Calculated properties

Crystal  Symmetry  Case  Theory  Remark  Result
TiPdGe  P31m  Nb substituting for Pd, 1 in 9  r²SCAN  doubtful: the average over energy may be far from the value at the Fermi level itself, and can even change the other way  density of electronic states g(E) within roughly 0.4 eV on either side of the Fermi level 0.558 states/eV per atom
hexagonal tantalum iron germanide TaFeGe  P6$_3$mc, #186  Nb-for-Ta substitution, substituted fraction x = 1/12  r2SCAN+rVV10  -  density of electronic states g(E) within roughly 0.4 eV on either side of the Fermi level 0.430 states/eV per atom; degree of spin polarisation around E$_F$ -35.18 %; total spin magnetic moment of the cell 18.58 Bohr magnetons; maximum local spin moment 1.900 Bohr magnetons
Cu2ZnSnSe2Te2  Fmm2  -  PBEsol  -  density of electronic states g(E) within roughly 0.4 eV on either side of the Fermi level 0.171 states/eV per atom
tetragonal CSi$_5$  P-4m2, #115  -  TM  -  density of electronic states g(E) within roughly 0.4 eV on either side of the Fermi level 0.059 states/eV per atom
D022 Al$_3$V  I4/mmm, #139  La-for-vanadium substitution, substituted fraction x = 1/9  PBEsol  -  density of electronic states g(E) within roughly 0.4 eV on either side of the Fermi level 0.368 states/eV per atom
tetragonal zirconium gold germanide ZrAuGe$_2$  P4/mmm, #123  Pd-for-Au substitution, substituted fraction x = 1/8  HSE06  -  density of electronic states g(E) within roughly 0.4 eV on either side of the Fermi level 0.349 states/eV per atom
triclinic tantalum molybdenum selenide TaMo$_4$Se$_{10}$  P1, #1  -  LDA  -  density of electronic states g(E) within roughly 0.4 eV on either side of the Fermi level 0.382 states/eV per atom
tetragonal calcium palladium indium antimonide Ca$_2$Pd$_4$InSb$_3$  P-4m2, #115  neutral Sb on the Ca site, calculated in a cell of 30 atoms  r²SCAN  -  density of electronic states g(E) within roughly 0.4 eV on either side of the Fermi level 0.437 states/eV per atom